Computed values

CHCHCHCHCCHC* on Ru(10-11); rev-vdW-DF2 (remark: this method missed its lab check); energy of formation from CH4(g) and H2(g) 5.30 eV
V_O near the a-HfO2/1L-WS2 interface, a-HfO2, distance to interface 1: 4.2 Å, site coordination: 3 Hf, EF = E_VBM(ML WS2), reference: O2 molecule; HSE06+D3(BJ) (remark: one site in one model; not checked against measurements); formation energy of the defect with charge q = +1 3.94 eV; formation energy of the defect with charge q = 0 6.21 eV
N on O's site in amorphous In-Ga-Zn oxide (In:Ga:Zn = 1:4:1), at an O site originally bonded to Ga at 1.81 Å, Ga at 1.93 Å, Ga at 1.94 Å, Fermi level at the conduction band minimum, against ½N2 and ½O2; DFT (r2SCAN) (remark: a learned potential made the glass; not checked against measurements, and a related check on crystals missed; one site in one model; includes a lasting rearrangement of the glass); formation energy at charge -1 3.30 eV
Ti(NH3) adsorbed on N/Ti-terminated TiN(100); r²SCAN+rVV10//rev-vdW-DF2 (remark: the same calculation in rev-vdW-DF2 missed its lab check); formation energy referenced to solid titanium and NH3 gas 1.16 eV